Simulation summary

1. Ge dangling bond (backed by three Si) with added Cl near the interface of SiO2 on relaxed Si0.75Ge0.25(001), at a depth of 0.6 Å in the Si₀.₇₅Ge₀.₂₅ from interface 2: HSE (remark: one site in one model; one charge is only metastable; a lower structure may be missing; this method missed its lab check) transition level above valence band of Si0.75Ge0.25 (+2/0) -1.01 eV